crystal	theory	energy relative to the initial configuration [eV]
Si(001) with 2 Si removed and 1 B, 2 P and 2 H atoms added (configuration 518438)	PBEsol	-0.46